Simulation summary

At the r²SCAN+rVV10//rev-vdW-DF2 level, atomic Cu adsorbed on Al-terminated θ-CuAl2(001) precovered with 19.2 H per nm² (1.46 nm² cell) (remark: the same calculation in rev-vdW-DF2 missed its lab check on clean surfaces) shows a formation energy with solid elemental Cu as reference of -0.47 eV. At the optB88-vdW//rev-vdW-DF2 level, CH3N(CH)CHCH adsorbed on Co/Si-terminated CoSi2(110) (remark: the same calculation in rev-vdW-DF2 missed its lab check) shows a formation energy relative to CH4(g), NH3(g) and H2(g) of 3.82 eV. At the DFT-r2SCAN level, O_i near the a-Al2O3/a-SiO2 interface (0.5 Å into the amorphous Al2O3 from interface 2, bonded to 1 O + 1 Si at charge +1, bonded to 1 Al + 1 Si at charge -2, Fermi level at the VBM of amorphous Al2O3, against O2 molecules) (remark: one site in one model; the defect moves or rebonds away from this site; not checked against measurements) shows a defect formation energy in charge state -1 of 1.83 eV and a defect formation energy in charge state -2 of 3.24 eV. At the HISS level, interstitial H near the interface of HfO2 on In-terminated InAs(001) (1.8 Å into the InAs from interface 1, the upper cation-terminated (001) face of InAs against HfO2, bonded to 1 O at charge +1, bonded to 1 In at charge -1, Fermi level at the VBM of InAs, against H2 molecules) (remark: one site in one model; not checked against measurements) shows a defect formation energy in charge state 0 of 1.50 eV and a defect formation energy in charge state -1 of 1.93 eV. According to r²SCAN+rVV10//rev-vdW-DF2, SiHCl2 adsorbed on Si-terminated IrSi(011) (axes b < a < c) precovered with 2.5 CH2CHCH2 per nm² (supercell area of 1.57 nm²) (remark: the same calculation in rev-vdW-DF2 missed its lab check on clean surfaces) has a formation energy relative to HCl(g), SiH4(g) and H2(g) of -3.09 eV. According to RPBE//rev-vdW-DF2, atomic H adsorbed on Ni/Si-terminated NiSi(111) precovered with 1.9 Me-amd per nm² (1.54 nm² cell, Me-amd: N,N'-dimethylacetamidinate) (remark: the same calculation in rev-vdW-DF2 missed its lab check on clean surfaces; the search may have missed a lower arrangement of the layer) has a H2(g)-referenced formation energy of -0.45 eV. At the DFT-HSE06 level, interstitial hydrogen near the interface between GeO2 and Ge(110) (0.9 Å into the amorphous GeO2 from interface 2, bonded to 1 O at charge +1, bonded to 1 O at charge -1, Fermi level at the VBM of Ge, against H2 molecules) (remark: one site in one model; not checked against measurements) shows a defect formation energy in charge state +1 of -0.19 eV. According to RPBE//rev-vdW-DF2, Ir(C2H4)2Cp adsorbed on Ir(111) precovered with 1.2 (Cp) per nm² (supercell area of 1.61 nm²) (remark: the same calculation in rev-vdW-DF2 missed its lab check on clean surfaces) has a formation energy (against Ir(C2H4)2Cp(g)) of 0.42 eV. At the HISS level, V_O near the SiO2/Si(111) interface (4.5 Å into a-SiO2 from interface 1, 2 Si neighbors, E_F = E_VBM(Si), O2 molecule reference) (remark: one site in one model; not checked against measurements) shows a defect formation energy in charge state +2 of 7.88 eV, a defect formation energy in charge state +1 of 7.42 eV and a defect formation energy in charge state 0 of 5.80 eV. According to HISS, C interstitial (C_i) near the interface, nitrided SiO2 on 4H-SiC polar faces (5.6 Å into the amorphous SiO2 from interface 2, the C face, (000-1), of 4H-SiC against nitrided SiO2, bonded to 2 O + 1 Si at charge +2, bonded to 1 O + 2 Si at charge -2, Fermi level at the VBM of 4H-SiC, against graphite) (remark: one site in one model; not checked against measurements) has a defect formation energy in charge state +1 of 3.25 eV. At the rev-vdW-DF2 level, adsorbed Pt(CO)2 on Pt(111) (remark: this method missed its lab check) shows a formation energy relative to Pt(s), CH4(g), H2O(g) and H2(g) of 2.76 eV. At the rev-vdW-DF2 level, Ru(C6H6)* on CsCl-structured RuSi(110), Ru/Si-terminated, precovered with 14.4 Si nm⁻² (supercell area of 0.97 nm²) (remark: this method missed its lab check on clean surfaces; the surface itself rearranges) shows an E_form (ref. Ru(s), CH4(g), H2(g)) of 5.28 eV and a ΔΔE_ads vs. clean surface (positive = weaker binding) of -0.55 eV. At the DD-PBE0 level, H_O (one H on an O site) in amorphous In-Sn-Zn oxide with In:Sn:Zn = 4:1:1 (mean over sites, Fermi level at the conduction band minimum, against ½O2 and ½H2) (remark: a learned potential made the glass; not checked against measurements; some of its traps are shallow in r2SCAN, and may ionise in a larger cell; at some sites another trap is over 1 eV lower) shows a formation energy in charge state -1 of 4.46 eV. According to r²SCAN+rVV10//rev-vdW-DF2, CH3O adsorbed on Mo(321) with a precoverage of 1.2 C6H6 nm⁻² (supercell area of 1.67 nm²) (remark: the same calculation in rev-vdW-DF2 missed its lab check on clean surfaces) has a formation energy relative to CH4(g), H2O(g) and H2(g) of -0.88 eV. At the HISS level, interstitial O near the interfaces of the HfO2/SiO2/Si(001) structure (0.6 Å into the Si from interface 1, the upper (001) face of Si against SiO2, bonded to 2 Si at charge 0, bonded to 2 Si at charge -2, Fermi level at the VBM of Si, against O2 molecules) (remark: one site in one model; its rebonding leaves an atom further out short of a bond; its depth differs with its charge; not checked against measurements) shows a defect formation energy in charge state -2 of 0.88 eV. At the HISS level, interstitial Cl in amorphous In-Ga-Zn oxide (In:Ga:Zn = 2:1:2) (at a site where it rests at charge -1 as a chloride ion, with Cl bonded to Zn at 2.57 Å, Ga at 2.60 Å, Zn at 2.63 Å, In at 2.66 Å, In at 2.98 Å, Fermi level at the conduction band minimum, against ½Cl2) (remark: a learned potential made the glass; not checked against measurements; one site in one model) shows a formation energy in charge state -1 of -0.96 eV. According to rev-vdW-DF2, surface-bound SiClI2 on (210)-oriented HfSi (silicon termination, axial lengths b < c < a) (remark: this method missed its lab check; some starts fell apart, so it may be short-lived) has a formation energy (gas-phase reference states: HCl, SiH4, HI, H2) of -4.60 eV. At the DFT-HSE06 level, H_O (one H on an O site) in amorphous In-Al-Zn oxide with In:Al:Zn = 3:1:2 (mean over sites, Fermi level at the conduction band minimum, against ½O2 and ½H2) (remark: a learned potential made the glass; not checked against measurements; some of its traps are shallow in r2SCAN, and may ionise in a larger cell; at some sites another trap is over 1 eV lower) shows a formation energy in charge state -1 of 4.42 eV. According to rev-vdW-DF2, the SiH2CH3 adsorbate on the Si termination of Mo3Si(110) with an existing N(CH3)2 adlayer (3.7 N(CH3)2 nm⁻²) (supercell area of 1.35 nm²) (remark: this method missed its lab check on clean surfaces; the layer rearranges into a higher form than its reference, and a lower one may exist; the search may have missed a lower arrangement of the layer) has a formation energy relative to CH4(g), SiH4(g) and H2(g) of -0.66 eV and a ΔΔE_ads vs. clean surface (positive = weaker binding) of 0.41 eV. At the DFT-r2SCAN level, a vacancy on the Ga site near the interface of Al2O3 and In0.5Ga0.5As (110) (9.1 Å into the In0.5Ga0.5As from interface 2, the lower (110) face of In0.5Ga0.5As against Al2O3, at a site bonded to 4 As, Fermi level at the VBM of In0.5Ga0.5As, against α-Ga) (remark: one site in one model; the defect moves or rebonds away from this site; not checked against measurements) shows a defect formation energy in charge state +3 of 3.70 eV, a defect formation energy in charge state +2 of 3.52 eV, a defect formation energy in charge state +1 of 2.87 eV and a defect formation energy in charge state 0 of 3.43 eV. According to r²SCAN+rVV10//rev-vdW-DF2, RuH2(PF3)2* on Al/Ru-terminated RuAl(110) (remark: the same calculation in rev-vdW-DF2 missed its lab check; a bond is so stretched that an adsorbate may be little more than its pieces; a ligand is bound by another atom than usual; the slab's lower magnetic state isn't used) has a formation energy relative to Ru(s), HF(g), PH3(g) and H2(g) of -6.40 eV. At the optB88-vdW//rev-vdW-DF2 level, CH3CH on Al-terminated Ni2Al3(10-11) (remark: the same calculation in rev-vdW-DF2 missed its lab check) shows a formation energy (reference species: CH4(g), H2(g)) of 0.83 eV. At the rev-vdW-DF2 level, Ta(cyclo[CCHCHCHCH])(CO)4 adsorbed on N-terminated ε-TaN(10-11) (remark: this method missed its lab check; an adsorbate's ring lies on the surface, and has nearly left its metal; some starts fell apart, so it may be short-lived) shows a formation energy relative to Ta(s), CH4(g), H2O(g) and H2(g) of 8.72 eV. At the RPBE//rev-vdW-DF2 level, Ni(CH2CHCH2)Cp adsorbed on Si-terminated NiSi2(111) precovered with 15.6 Ni per nm² (1.15 nm² cell) (remark: the same calculation in rev-vdW-DF2 missed its lab check on clean surfaces) shows an E_form referenced to the isolated gas-phase Ni(allyl)Cp molecule of -0.34 eV. According to HISS, amorphous indium gallium zinc oxide (In:Ga:Zn = 4:2:3 in atomic ratio) with interstitial chlorine (at a site where it rests at charge -1 as a chloride ion, with Cl bonded to Zn at 2.62 Å, In at 2.71 Å, Zn at 2.78 Å, In at 2.82 Å, In at 2.82 Å, Fermi level at the conduction band minimum, against ½Cl2) (remark: a learned potential made the glass; not checked against measurements; one site in one model; includes a lasting rearrangement of the glass) has a formation energy in charge state -1 of -2.08 eV. At the HISS level, O_i near the a-HfO2/a-In2O3 interface (0.3 Å into amorphous HfO2 from interface 2, bonded to 1 Hf + 2 O at charge +2 and to 3 Hf at charge -2, E_F at the VBM of amorphous In2O3, relative to O2 molecules) (remark: one site in one model; not converged with the cell's size; its depth differs with its charge; not checked against measurements) shows a defect formation energy in charge state -1 of 3.13 eV. At the optB88-vdW//rev-vdW-DF2 level, atomic Ni adsorbed on Ni-terminated δ-Ni2Si(100) (axes b < a < c) precovered with 8.6 SiCl per nm² (1.05 nm² cell) (remark: the same calculation in rev-vdW-DF2 missed its lab check on clean surfaces; the layer rearranges into a lower form than its reference) shows a formation energy with solid elemental Ni as reference of -0.27 eV and a ΔΔE_ads vs. clean surface (positive = weaker binding) of -0.29 eV. According to DFT-r2SCAN, H_i near the interface of Al0.25Ga0.75As grown pseudomorphically on GaAs(001) (2.8 Å into the Al0.25Ga0.75As from interface 1, bonded to 1 As + 1 Ga at charge +1, bonded to 1 Al at charge -1, Fermi level at the VBM of GaAs, against H2 molecules) (remark: one site in one model; its depth differs with its charge; not checked against measurements) has a defect formation energy in charge state +1 of 0.99 eV. At the rev-vdW-DF2 level, CH3CHOH(ads) on Ru(0001) with an initial acetylacetonate coverage of 2.5 per nm² (1.59 nm² cell, acac: acetylacetonate) (remark: this method missed its lab check on clean surfaces) shows a formation energy relative to CH4(g), H2O(g) and H2(g) of 1.48 eV. According to r²SCAN+rVV10//rev-vdW-DF2, adsorbed cyclo[C(CH3)CH2CH2CH2CH2] on Al-terminated ZrAl3(110) in the D0₂₃ structure (remark: the same calculation in rev-vdW-DF2 missed its lab check) has a formation energy (reference species: CH4(g), H2(g)) of 4.68 eV. According to optB88-vdW//rev-vdW-DF2, atomic H adsorbed on Si-terminated NbSi2(10-12) precovered with 11.7 H per nm² (supercell area of 1.53 nm²) (remark: the same calculation in rev-vdW-DF2 missed its lab check on clean surfaces) has a H2(g)-referenced formation energy of 0.06 eV and a ΔΔE_ads vs. clean surface (positive = weaker binding) of 0.49 eV. According to rev-vdW-DF2, cyclo[C(O)CCH2CHCHCHCHCH](ads) on Rh(100) (remark: this method missed its lab check) has a formation energy relative to H2O(g), CH4(g) and H2(g) of 7.33 eV.